Calculated properties

Task: estimate the TASK on r2SCAN geometries result for the single-layer Shockley stacking fault, (4,2) in Zhdanov's notation, in the (0001) plane of carborundum (space group No. 186) (6H crystal, layers counted towards the silicon face in Zhdanov notation, in-plane lattice expanded biaxially by 2%, fault repeat distance 45 Å) (remark: not checked against measurements; a shift away from the gap comes only from the repetition).
Answer: calculated band gap narrowing 0.224 eV, valence band edge relative to the perfect crystal's -0.009 eV and conduction band edge relative to the perfect crystal's -0.233 eV

Task: estimate the TASK on r2SCAN geometries result for the deformation-type intrinsic stacking fault (I2) on (0001) in aluminium nitride (space group No. 186) (3% tensile strain normal to the plane, including the work done against the constant normal stress, periodic repeat of 51 Å) (remark: not checked against measurements).
Answer: calculated band gap narrowing 0.522 eV, valence band edge relative to the perfect crystal's 0.144 eV and conduction band edge relative to the perfect crystal's -0.378 eV

Task: estimate the HSE06 on r2SCAN geometries result for the CTB on (111) in zinc telluride (space group No. 216) (rotational twin, in-plane biaxial tension, ε = +2%, periodic array with 35 Å spacing) (remark: not checked against measurements; a shift away from the gap comes only from the repetition).
Answer: calculated band gap narrowing -0.012 eV, valence band edge relative to the perfect crystal's -0.006 eV and conduction band edge relative to the perfect crystal's 0.006 eV

Task: estimate the HSE06 on r2SCAN geometries result for the antiphase boundary with (110) as its boundary plane in boron nitride (space group No. 216) (after in-plane rigid-body translation from the ideal structure, repeat period 30 Å) (remark: not checked against measurements).
Answer: calculated band gap narrowing 1.282 eV, valence band edge relative to the perfect crystal's 1.229 eV, conduction band edge relative to the perfect crystal's -0.053 eV and calculated band gap without the fault 5.789 eV

Q: What does DFT-r2SCAN give for the CTB on (111) in gallium monoarsenide (space group No. 216) (rotational twin, 3% out-of-plane tensile strain, constant-stress energetics (work against the stress included), periodic array with 34 Å spacing) (remark: not checked against measurements; a shift away from the gap comes only from the repetition)?
A: The calculated band gap narrowing is 0.003 eV, the valence band edge relative to the perfect crystal's is 0.010 eV and the conduction band edge relative to the perfect crystal's is 0.007 eV.

Task: estimate the TASK on r2SCAN geometries result for the intrinsic stacking fault on (111) in ZnSe (space group F-43m) (under 2% tensile biaxial strain in the plane, repeated every 45 Å) (remark: not checked against measurements; a shift away from the gap comes only from the repetition).
Answer: calculated band gap narrowing -0.020 eV, valence band edge relative to the perfect crystal's -0.007 eV and conduction band edge relative to the perfect crystal's 0.013 eV

Q: What does TASK on r2SCAN geometries give for the CTB on (111) in indium monoantimonide (space group No. 216) (rotational twin, periodic array with a spacing of 34 Å) (remark: not checked against measurements; a shift away from the gap comes only from the repetition)?
A: The calculated band gap narrowing is -0.003 eV, the valence band edge relative to the perfect crystal's is 0.006 eV and the conduction band edge relative to the perfect crystal's is 0.009 eV.

Q: What does HSE06 on r2SCAN geometries give for the CTB on (111) in zinc monosulfide (space group No. 216) (ortho-twin, ε_⊥ = −3%, work term at constant σ_⊥ included, boundary spacing 36 Å) (remark: not checked against measurements; a shift away from the gap comes only from the repetition)?
A: The calculated band gap narrowing is -0.015 eV, the valence band edge relative to the perfect crystal's is -0.006 eV and the conduction band edge relative to the perfect crystal's is 0.010 eV.

Q: What does HSE06 on r2SCAN geometries give for the intrinsic stacking fault (ISF) on (111) in germanium (space group No. 227) (3% tensile strain normal to the plane, including the work done against the constant normal stress, periodic repeat of 47 Å) (remark: not checked against measurements; the cell has little or no gap; a shift away from the gap comes only from the repetition)?
A: The calculated band gap narrowing is 0.023 eV, the valence band edge relative to the perfect crystal's is 0.032 eV and the conduction band edge relative to the perfect crystal's is 0.009 eV.

Task: estimate the TASK on r2SCAN geometries result for the I2 stacking fault on (0001) in CdSe (space group P63mc) (repeated every 50 Å) (remark: not checked against measurements).
Answer: calculated band gap narrowing 0.021 eV, valence band edge relative to the perfect crystal's 0.004 eV and conduction band edge relative to the perfect crystal's -0.017 eV

Q: What does TASK on r2SCAN geometries give for the coherent twin boundary on (111) in GaP (space group F-43m) (a rotation twin, under 2% compressive biaxial strain in the plane, repeated every 35 Å) (remark: not checked against measurements; a shift away from the gap comes only from the repetition)?
A: The calculated band gap narrowing is -0.029 eV, the valence band edge relative to the perfect crystal's is 0.010 eV and the conduction band edge relative to the perfect crystal's is 0.040 eV.

Task: estimate the TASK on r2SCAN geometries result for the (111) extrinsic stacking fault in elemental silicon (space group No. 227) (periodic images 50 Å apart) (remark: not checked against measurements; a shift away from the gap comes only from the repetition).
Answer: calculated band gap narrowing 0.014 eV, valence band edge relative to the perfect crystal's 0.049 eV and conduction band edge relative to the perfect crystal's 0.035 eV